At the r2SCAN+rVV10 level, the 180° polarization domain wall on (10-10) in wurtzite-structure Al$_{0.667}$Mg$_{0.167}$Hf$_{0.167}$N (zigzag inversion domain boundary (IDB*), single random configuration of 216 sites) shows a mean bond length of Al (inside a domain) of 1.908 Å, a mean bond length of Mg (inside a domain) of 2.063 Å, a mean bond length of Hf (inside a domain) of 2.052 Å, a mean bond length of Al (at the wall) of 1.904 Å, a mean bond length of Mg (at the wall) of 2.070 Å and a mean bond length of Hf (at the wall) of 2.056 Å.
According to r2SCAN+rVV10, the 180° polarization domain wall on (10-10) in wurtzite-structure Al$_{0.833}$Zn$_{0.083}$Hf$_{0.083}$N (zigzag inversion domain boundary (IDB*), single random configuration of 216 sites) has a mean bond length of Al (inside a domain) of 1.897 Å, a mean bond length of Zn (inside a domain) of 2.038 Å, a mean bond length of Hf (inside a domain) of 2.032 Å, a mean bond length of Al (at the wall) of 1.892 Å, a mean bond length of Zn (at the wall) of 2.023 Å and a mean bond length of Hf (at the wall) of 2.057 Å.
At the r2SCAN+rVV10 level, rutile TiO2 with 2 Al for Ti and 1 O vacancy in 8 formula units (lowest arrangement found, (101) film at -2% biaxial strain, space group P1) (remark: not checked against measurements) shows a mean bond length of Al of 1.859 Å, a shortest bond of Al of 1.781 Å, an effective coordination number of Al of 5.5, a largest displacement of Al from its ideal site of 0.29 Å, a mean bond length of Ti of 1.917 Å and a shortest bond of Ti of 1.747 Å.
At the r2SCAN+rVV10 level, the 180° polarization domain wall on (10-10) in wurtzite-structure Al$_{0.500}$Mg$_{0.250}$Hf$_{0.250}$N (zigzag inversion domain boundary (IDB*), single random configuration of 216 sites) shows a mean bond length of Al (inside a domain) of 1.917 Å, a mean bond length of Mg (inside a domain) of 2.083 Å, a mean bond length of Hf (inside a domain) of 2.062 Å, a mean bond length of Al (at the wall) of 1.916 Å, a mean bond length of Mg (at the wall) of 2.089 Å and a mean bond length of Hf (at the wall) of 2.081 Å.
At the r2SCAN+rVV10 level, the 180° polarization domain wall on (21-30) in wurtzite-structure AlN (IDB* structure, kink-kink separation 2.5 cells, kink-mediated wall motion using the existing kinks, ε$_{biax}$ = -3% (⊥ polar axis)) shows a mean bond length of Al (inside a domain) of 1.861 Å, a mean bond length of Al (at the wall) of 1.851 Å and a mean bond length of Al (at the moving wall's transition state) of 1.847 Å.
At the r2SCAN+rVV10 level, rutile TiO2 with 2 Al for Ti and 1 O vacancy in 24 formula units (lowest arrangement found, stress-free, space group Amm2) (remark: not checked against measurements) shows a mean bond length of Al of 1.912 Å, a shortest bond of Al of 1.869 Å, an effective coordination number of Al of 6, a largest displacement of Al from its ideal site of 0.05 Å, a mean bond length of Ti of 1.941 Å and a shortest bond of Ti of 1.751 Å.
At the r2SCAN+rVV10 level, the 180° polarization domain wall on (21-30) in wurtzite-structure Al$_{0.750}$Ga$_{0.250}$N (IDB*-type boundary kinked every 2½ cells, advancing by displacement of its kinks, a single 216-site random arrangement) shows a mean bond length of Al (inside a domain) of 1.891 Å, a mean bond length of Ga (inside a domain) of 1.942 Å, a mean bond length of Al (at the wall) of 1.884 Å and a mean bond length of Ga (at the wall) of 1.935 Å.
According to r2SCAN+rVV10, Y/Al co-doped SrTiO$_3$ perovskite (4 Y replacing Sr and 4 Al replacing Ti per 8 f.u.) (single stress-free SQS cell, P1) (remark: not checked against measurements) has a mean bond length of Al of 1.913 Å, a shortest bond of Al of 1.886 Å, an effective coordination number of Al of 6, a largest displacement of Al from its ideal site of 0.03 Å and a largest displacement of O from its ideal site of 0.57 Å.